Task: estimate the rev-vdW-DF2 result for the reaction Ir(MeCp)(chd)* → Ir(cyclo[C(CH2)CHCHCHCH])(chd)* + H* on Ir(211) precovered with 7.7 CO per nm² (1.82 nm² cell, chd: 1,3-cyclohexadiene) (remark: this method missed its lab check on clean surfaces' barriers; an adsorbate's ring lies on the surface, and has nearly left its metal).
Answer: activation barrier from the adsorbed reactant 0.49 eV

Q: What does r2SCAN+rVV10//rev-vdW-DF2 give for the reaction Ru(C2H5)Cp(CO)2* → RuCp(CO)2* + C2H5* on Ru(0001) precovered with 7.5 NH per nm² (1.59 nm² cell) (remark: the same calculation in rev-vdW-DF2 missed its lab check on clean surfaces' barriers; the layer has a lower arrangement that the search missed)?
A: The activation barrier from the adsorbed reactant is 1.02 eV.

Task: estimate the rev-vdW-DF2 result for the reaction NH2N* → NHN* + H* on Rh(100) (remark: this method missed its lab check).
Answer: activation barrier from the adsorbed reactant 0.72 eV

Q: What does optB88-vdW//rev-vdW-DF2 give for the reaction AlH2Cl* → AlHCl* + H* on Al-terminated D023-ZrAl3(110) (remark: the same calculation in rev-vdW-DF2 missed its lab check)?
A: The activation barrier from the adsorbed reactant is 0.37 eV and the energy of the transition state relative to the gas-phase reactant is -1.72 eV.

Task: estimate the r2SCAN+rVV10//rev-vdW-DF2 result for the reaction Co(EtCp)* → Co* + (EtCp)* on Co/Si-terminated CoSi2(110) (remark: the same calculation in rev-vdW-DF2 missed its lab check).
Answer: activation barrier from the adsorbed reactant 0.49 eV

Q: What does rev-vdW-DF2 give for the reaction HF* → F* + H* on Si-terminated Mo3Si(110) precovered with 17.7 F per nm² (1.35 nm² cell) (remark: this method missed its lab check on clean surfaces' barriers; the surface itself rearranges; the barrier may be too high, as the path starts above the reactants' lowest state; the layer rearranges into a higher form than its reference, and a lower one may exist)?
A: The activation barrier from the adsorbed reactant is 1.98 eV.

Q: What does r2SCAN+rVV10//rev-vdW-DF2 give for the reaction AlH(dmap)* → Al(dmap)* + H* on Al-terminated NiAl(100) (dmap: 1-dimethylamino-2-propoxide) (remark: the same calculation in rev-vdW-DF2 missed its lab check)?
A: The activation barrier from the adsorbed reactant is 0.47 eV.

Task: estimate the rev-vdW-DF2 result for the reaction AlH3(N(CH3)3)* → AlH3* + N(CH3)3* on Al-terminated RuAl(100) precovered with 2.5 (EtCp) per nm² (1.61 nm² of surface per periodic cell) (remark: this method missed its lab check on clean surfaces' barriers; the layer rearranges into a higher form than its reference, and a lower one may exist; the barrier may be too high, as the path starts above the reactants' lowest state; the search may have missed a lower arrangement of the layer; only an estimate, as no saddle converged).
Answer: activation barrier from the adsorbed reactant 0.59 eV